Simulation summary

beta-Sn3N4 (#176)
functional: LDA
mean electron effective mass: 0.14 m_e

Ag3AuSe2 (R32)
functional: LDA
mean electron effective mass: 0.37 m_e

Ga2CS (#122)
functional: r2SCAN
mean electron effective mass: 0.35 m_e

LiNbPtCd intermetallic (#216)
functional: r2SCAN
mean electron effective mass: 0.26 m_e

MgZn2SSe2 (#71)
functional: HSE06
remark: doubtful
mean electron effective mass: 0.24 m_e

ZnAlGaSe3Te (#1)
functional: LDA
mean electron effective mass: 0.15 m_e

BeZn3At8 (C2)
functional: optB86b-vdW
mean electron effective mass: 0.46 m_e

Na4Br3Cl (#38)
functional: HSE06
mean electron effective mass: 0.44 m_e